1. Si(111) with one H on every top Si atom after H→Br exchange of 0.9 per nm², in-plane supercell area: 1.15 nm2: RPBE//r2SCAN+rVV10 (remark: r2SCAN+rVV10 missed its lab check on level shifts) E_vac(modified) − E_vac(unmodified), each relative to the potential deep in the slab 0.19 eV
2. HBr/AlN(10-10) (1.1 molecules nm⁻² adsorbed on the clean surface), in-plane supercell area: 0.93 nm2: rev-vdW-DF2//r2SCAN+rVV10 E_vac(modified) − E_vac(unmodified), each relative to the potential deep in the slab 0.55 eV
3. reconstructed hydroxylated hexagonal La2O3(0001) with OH groups after adsorption of 0.8 HCl/nm², in-plane supercell area: 1.20 nm2: HSE06//r2SCAN+rVV10 E_vac(modified) − E_vac(unmodified), each relative to the potential deep in the slab 1.01 eV
4. initially clean monoclinic ZrO2(-111) with 5.3 O per nm² each replaced by 2 Cl, in-plane supercell area: 1.33 nm2: HSE06//r2SCAN+rVV10 (remark: a rebuilt layer, which a real surface needn't reach) E_vac(modified) − E_vac(unmodified), each relative to the potential deep in the slab 2.40 eV
5. rearranged, initially bare β-Ga2O3(010) with 2.9 O/nm² each replaced by 2 Br, in-plane supercell area: 1.37 nm2: RPBE//r2SCAN+rVV10 (remark: a rebuilt layer, which a real surface needn't reach) E_vac(modified) − E_vac(unmodified), each relative to the potential deep in the slab -0.22 eV
6. aminated monoclinic HfO2(001), with 3.8 bridging NH2 and 3.8 bridging OH per nm², after adsorbing 3.8 HCl per nm², 1.05 nm² cell: r2SCAN+rVV10 (remark: a rebuilt layer, which a real surface needn't reach; the starting surface has a lower form) E_vac(modified) − E_vac(unmodified), each relative to the potential deep in the slab -0.04 eV
7. fluorinated α-Al2O3(0001) with 15.3 μ-F per nm², after adsorbing 5.8 HF/nm², in-plane supercell area: 1.37 nm2: HSE06//r2SCAN+rVV10 (remark: a rebuilt layer, which a real surface needn't reach) E_vac(modified) − E_vac(unmodified), each relative to the potential deep in the slab 0.19 eV
8. α-quartz SiO2(0001) with 9.7 geminal silanols per nm², after replacing 6.3 OH per nm² by Cl, 1.44 nm² cell: r2SCAN+rVV10 E_vac(modified) − E_vac(unmodified), each relative to the potential deep in the slab 0.44 eV
9. initially bare rutile TiO2(110), after replacing 1.7 O per nm² by 2 Cl each, 1.15 nm² cell: rev-vdW-DF2//r2SCAN+rVV10 (remark: a rebuilt layer, which a real surface needn't reach; sensitive to the slab's thickness) E_vac(modified) − E_vac(unmodified), each relative to the potential deep in the slab 0.66 eV
10. In2O3(111) (bixbyite phase, hydroxylated, 3.4 μ-OH/nm²) + 0.6 adsorbed HCl/nm², in-plane supercell area: 1.78 nm2: HSE06//r2SCAN+rVV10 (remark: a rebuilt layer, which a real surface needn't reach) E_vac(modified) − E_vac(unmodified), each relative to the potential deep in the slab 0.38 eV
11. bare InP(110) following fluorine adsorption, 12.2 × 10¹⁴ cm⁻² F added, in-plane supercell area: 1.47 nm2: RPBE//r2SCAN+rVV10 (remark: a rebuilt layer, which a real surface needn't reach; r2SCAN+rVV10 missed its lab check on level shifts) E_vac(modified) − E_vac(unmodified), each relative to the potential deep in the slab 0.85 eV
12. Ge(111), with one H on each top Ge atom, after replacing 4.8 H per nm² by I, 1.25 nm² cell: RPBE//r2SCAN+rVV10 (remark: r2SCAN+rVV10 missed its lab check on level shifts) E_vac(modified) − E_vac(unmodified), each relative to the potential deep in the slab 0.67 eV